Simulation summary

With r²SCAN, we obtain for MnNi6Zn (space group P4/mmm) a max. atomic moment of 3.48 μ_B, a volume magnetization μ$_{0M}$ of 0.88 T, an unsigned degree of spin polarisation at E$_{F}$ of 40 % and an energy by which FM order is favored over the best competing order of 39 meV per magnetic atom.

Calculations on LaGaTe2 (space group Cmcm) with r2SCAN+rVV10 yield a V/N of 32.8 Å³ per atom.

With r²SCAN, we obtain for the (100) surface of Cd2HfO4 (space group C2/m) a surface energy per unit area of 0.69 J/m2.

With HSE, we obtain for Ca$_{4}$Sb$_{2}$O$_{9}$ (space group P$\bar{3}$c1, #165) an aa component of the lattice thermal conductivity tensor at 300 K (phonon Boltzmann equation, DFT-HSE06) of 5.13 W/m-K, a κ$_{L}$ along b at 300 K (BTE, HSE06) of 5.13 W/m-K, a κ$_{L}$,c (300 K, BTE, HSE06) of 4.97 W/m-K, a thermal-conductivity-weighted median phonon mean free path at 300 K from HSE06 BTE calculations of 37.9 nm, a Tr(κ$_{L}$)/3 of the isotope-pure crystal at 300 K from the phonon Boltzmann equation with HSE06 of 5.15 W/m-K and a fractional four-phonon scattering rate Γ$_{4}$/Γ$_{tot}$ of heat-carrying phonons at 300 K from the HSE06 Boltzmann transport equation (BTE) of 4.1 %.

Calculations on cristobalite-type BAsO$_{4}$ (space group I$\bar{4}$, #82) with DD-r2SCANH with spin-orbit coupling yield an E$_{g}$^dir − E$_{g}$ (DD-r2SCANH) of 0.38 eV.

Calculations on a (100) slab of CsCl-type TlCl with r²SCAN (remark: may be polar) yield a surface energy per unit area of 0.97 J/m2.

Calculations on NbI$_{2}$Cl$_{2}$ (space group Immm, #71) with phonons at Γ and the response to a field (r2SCAN+rVV10) yield a DC dielectric constant specified in the AMSET settings of 8.5 and an effective polar optical phonon energy of 24 meV.

Calculations on orthorhombic Sr$_{2}$Ge (space group Pnma, #62) with TASK yield a theoretical energy gap of 1.28 eV.

Calculations on LiZr$_{2}$Sb$_{3}$ (space group P$\bar{4}$m2, #115) with r2SCAN+rVV10 yield an elastic shear modulus of 41 GPa and a Young's modulus of 106 GPa.

With r2SCAN+rVV10, we obtain for Cu$_{2}$ZnGeTe$_{3}$S (space group Cm, #8) an elastic shear modulus of 28 GPa and a Young's modulus of 74 GPa.

Calculations on MgBe$_{2}$Te$_{3}$ (space group Cc, #9) with r²SCAN yield a max. principal κ$_{L}$ (300 K, BTE, r2SCAN) of 15.79 W/m-K.

Calculations on La$_{4}$SnSe$_{3}$ (space group I4/mmm, #139) with Ziman's formula (on r2SCAN's electron-phonon coupling, with PBEsol's spin-orbit correction) yield a temperature coefficient of resistivity (TCR) due to electron-phonon scattering at 300 K of 0.349 % per K.

With r²SCAN, we obtain for Hf$_{2}$Pd$_{3}$Au (space group P4mm, #99) (no spin) an E$_{form}$ of -0.82 eV atom⁻¹.

With r2SCAN+rVV10, we obtain for MgHfN2 (space group I41/amd) an elastic shear modulus of 161 GPa and a Young's modulus of 385 GPa.

With r2SCAN+U, we obtain for HfVBr$_{6}$ (space group P$\bar{3}$1m, #162) a calculated density of 4.49 g/cm³ and a formation energy ΔE$_{cp}$ relative to the most competing phases of 9 meV per atom.

Calculations on Mg$_{2}$In$_{2}$Se$_{4}$S (space group P$\bar{3}$m1, #164) with Boltzmann equation in r2SCAN+rVV10 yield a wave-like tunneling fraction of the lattice thermal conductivity at 300 K from the Boltzmann transport equation with r2SCAN of 6.40 % and a r2SCAN BTE mode-averaged phonon linewidth normalized by frequency at 300 K of 5.55 %.